chalcopyrite CdP2Sn, (213) slab by DFT (r2SCAN) (remark: may be polar) → specific surface energy 0.8 J/m^2
CaGe4O12Y2 (space group P4/nbm), element: O by BSE on r²SCAN → E_CBM − E_peak for the first O K-edge XANES peak (BSE) 1.3 eV, O K-edge linear dichroism 0.85 Mb
B2Co4Mn2NiSi (space group P4/mbm), (100) slab by DFT (r2SCAN) → specific surface energy 2.6 J/m^2
Al4C5Ta2 (space group R-3m) by DFT (r2SCAN) → V/N 11 A^3/atom